Simulation summary

At the r²SCAN level, orthorhombic AlNbTi2 (remark: metallic, and in good metals electrons carry most of the heat) shows a ratio of bulk modulus to shear modulus of 2.15, a longitudinal wave velocity of 6.38 km s⁻¹, a S-wave velocity VS of 3.41 km s⁻¹, a Debye-averaged speed of sound of 3.81 km s⁻¹, a TD of 444 K and a minimum lattice thermal conductivity κ_min of 1.1 W m-1 K-1.
According to r²SCAN, Sn3PtLa4 (Pmm2) (remark: metallic, and in good metals electrons carry most of the heat) has a ratio of bulk modulus to shear modulus of 2.47, a longitudinal wave velocity of 3.55 km s⁻¹, a S-wave velocity VS of 1.82 km s⁻¹, a Debye-averaged speed of sound of 2.04 km s⁻¹, a TD of 194 K and a minimum lattice thermal conductivity κ_min of 0.41 W m-1 K-1.
According to r²SCAN, Zn2YP2 (P-3m1) (remark: metallic, and in good metals electrons carry most of the heat) has a ratio of bulk modulus to shear modulus of 2.20, a longitudinal wave velocity of 5.36 km s⁻¹, a S-wave velocity VS of 2.85 km s⁻¹, a Debye-averaged speed of sound of 3.19 km s⁻¹, a TD of 359 K and a minimum lattice thermal conductivity κ_min of 0.88 W m-1 K-1.
At the r²SCAN level, YAsO3 (R3m) shows a ratio of bulk modulus to shear modulus of 3.42, a longitudinal wave velocity of 5.05 km s⁻¹, a S-wave velocity VS of 2.32 km s⁻¹, a Debye-averaged speed of sound of 2.61 km s⁻¹, a TD of 300 K and a minimum lattice thermal conductivity κ_min of 0.80 W m-1 K-1.
At the r2SCAN+U level, Co2BiO6 (P-31m) (remark: metallic, and in good metals electrons carry most of the heat) shows a ratio of bulk modulus to shear modulus of 2.23, a longitudinal wave velocity of 6.33 km s⁻¹, a S-wave velocity VS of 3.35 km s⁻¹, a Debye-averaged speed of sound of 3.75 km s⁻¹, a TD of 514 K and a minimum lattice thermal conductivity κ_min of 1.5 W m-1 K-1.
According to r²SCAN, IrRuMnV (F-43m) (remark: metallic, and in good metals electrons carry most of the heat) has a ratio of bulk modulus to shear modulus of 2.16, a longitudinal wave velocity of 5.73 km s⁻¹, a S-wave velocity VS of 3.07 km s⁻¹, a Debye-averaged speed of sound of 3.42 km s⁻¹, a TD of 426 K and a minimum lattice thermal conductivity κ_min of 1.2 W m-1 K-1.
At the r²SCAN level, MnCoPtGa (F-43m) (remark: metallic, and in good metals electrons carry most of the heat) shows a ratio of bulk modulus to shear modulus of 2.49, a longitudinal wave velocity of 4.86 km s⁻¹, a S-wave velocity VS of 2.48 km s⁻¹, a Debye-averaged speed of sound of 2.78 km s⁻¹, a TD of 349 K and a minimum lattice thermal conductivity κ_min of 0.97 W m-1 K-1.
According to r²SCAN, Rh5TiSc4 (P4/mmm) (remark: metallic, and in good metals electrons carry most of the heat) has a ratio of bulk modulus to shear modulus of 3.07, a longitudinal wave velocity of 5.41 km s⁻¹, a S-wave velocity VS of 2.58 km s⁻¹, a Debye-averaged speed of sound of 2.90 km s⁻¹, a TD of 341 K and a minimum lattice thermal conductivity κ_min of 0.92 W m-1 K-1.
At the r2SCAN+rVV10 level, In3Bi3S8 (R-3m) (remark: metallic, and in good metals electrons carry most of the heat) shows a ratio of bulk modulus to shear modulus of 6.01, a longitudinal wave velocity of 3.67 km s⁻¹, a S-wave velocity VS of 1.35 km s⁻¹, a Debye-averaged speed of sound of 1.54 km s⁻¹, a TD of 154 K and a minimum lattice thermal conductivity κ_min of 0.40 W m-1 K-1.
According to r²SCAN, Al5Au2La (Immm) (remark: metallic, and in good metals electrons carry most of the heat) has a ratio of bulk modulus to shear modulus of 1.93, a longitudinal wave velocity of 4.90 km s⁻¹, a S-wave velocity VS of 2.72 km s⁻¹, a Debye-averaged speed of sound of 3.02 km s⁻¹, a TD of 336 K and a minimum lattice thermal conductivity κ_min of 0.80 W m-1 K-1.
According to r²SCAN, NbScO4 (Cmmm) has a ratio of bulk modulus to shear modulus of 2.07, a longitudinal wave velocity of 8.42 km s⁻¹, a S-wave velocity VS of 4.56 km s⁻¹, a Debye-averaged speed of sound of 5.09 km s⁻¹, a TD of 664 K and a minimum lattice thermal conductivity κ_min of 1.9 W m-1 K-1.
At the r2SCAN+U level, CaNi2(P2O7)2 (P1) shows a ratio of bulk modulus to shear modulus of 1.79, a longitudinal wave velocity of 5.93 km s⁻¹, a S-wave velocity VS of 3.36 km s⁻¹, a Debye-averaged speed of sound of 3.73 km s⁻¹, a TD of 488 K and a minimum lattice thermal conductivity κ_min of 1.4 W m-1 K-1.